First-principles data

O25P6Si5 (#148), conduction electrons / r2SCAN with spin–orbit coupling / S (600 K, doping 1e+18 cm⁻³) -506 μV/K / S (600 K, doping 1e+19 cm⁻³) -310 μV/K / S (600 K, doping 1e+20 cm⁻³) -133 μV/K
Al2MnO8W (#65) / r2SCAN+U and HSE06 / electronic dielectric constant 5.05 / lattice contribution to the static dielectric constant 23.6 / n 2.25 / birefringence magnitude 0.463 / R (below E_g) 0.147 / electronic polarizability 15.8 Å³ per formula unit
F6FeTi (#2), temp. 300 K / r2SCAN+U / ω at 50% κ_ph accumulation (100 nm grains) 71 1/cm / ω at 90% κ_ph accumulation (100 nm grains) 482 1/cm
Tl2CO3 (C2/m) / r2SCAN and r2SCAN+rVV10 / static dielectric constant 16.0; vs measured: static permittivity 17 (at 400 MHz)
N2SrZr (#166) / r2SCAN with spin–orbit coupling (remark: The undoped crystal's own electrons and holes change the coefficient by 10 μV/K or more up to 10¹⁸ per cm³ at 600 K and up to 10¹⁹ at 900 K, and the second set's often at heavier doping and lower temperature too. Those values, of which some even have their sign reversed, hang on the gap, and on giving electrons and holes the same relaxation time. r2SCAN usually makes a gap too narrow. HSE06 gives these bands a gap of 1.15 eV) / σ/τ (undoped, 300 K) 1.6e-05 ×10¹⁸ per Ω m s / σ/τ (undoped, 600 K) 0.019 ×10¹⁸ per Ω m s / σ/τ (undoped, 900 K) 0.27 ×10¹⁸ per Ω m s
AsSe3Tl3 (#160) / r2SCAN+rVV10 / minimum arsenic–selenium bond distance d_min 2.40 Å / minimum thallium–selenium bond distance d_min 3.15 Å
CaCdPd (#62) / r2SCAN meta-GGA / (1/ρ)(dρ/dT) at 300 K 0.35 % per K / specific electrical resistance at 77 K 2.1 μΩ cm / resistivity of a 8 nm nanowire along the most favorable of the three axes at 300 K 22 μΩ cm / current-weighted average electron MFP ⟨ℓ⟩ at 300 K 15 nm / τ_Drude (300 K) 20 fs / Wiedemann–Franz electronic thermal conductivity at 300 K 68 W m-1 K-1
RbVCl3 (P63/mmc) / r2SCAN+U+rVV10 and HSE06 / highest polar longitudinal optical phonon frequency 331 1/cm